| Crystal | Case | Functional | Remark | Result |
|---|---|---|---|---|
| bare amorphous InGaZnO4 | one impact of a neutral 25 eV Ar atom, incident along the normal, aimed at a point 0.1 Å from the middle of the widest gap between the top atoms, on a line that passes 1.13 Å from O 1.8 Å below the top and 1.83 Å from Zn 2.4 Å below the top, slab at 0 K, depths below the host's highest atom, negative above it | r2SCAN molecular dynamics | the total energy wasn't well conserved; one trajectory, not a mean; a learned potential made the glass | kinetic energy of the projectile (at 43.9 fs) 10.59 eV; kinetic energy of the projectile (at 53 fs) 10.18 eV; kinetic energy of the projectile (at 74.9 fs) 0.73 eV; kinetic energy of the projectile (at 110.2 fs) 1.77 eV; kinetic energy of the projectile (at 193.8 fs) 1.84 eV; kinetic energy of the projectile (at 298 fs) 1.72 eV |
| F- and NH-bearing β-Si3N4(0001) (6.0 and 6.0 per nm² respectively) | one impact of a neutral 25 eV Ar atom, normally incident, aimed 0.15 Å from H at height 0.7 Å and 0.52 Å from N at depth 0.2 Å, substrate temperature 0 K, depths relative to the highest substrate atom, negative above it | r2SCAN molecular dynamics | one trajectory, not a mean | kinetic energy of the projectile (at 1.2 fs) 25.03 eV; kinetic energy of the projectile (at 7.1 fs) 24.96 eV; kinetic energy of the projectile (at 13 fs) 23.98 eV; kinetic energy of the projectile (at 19 fs) 18.74 eV; kinetic energy of the projectile (at 26.7 fs) 9.04 eV; kinetic energy of the projectile (at 27.6 fs) 8.09 eV |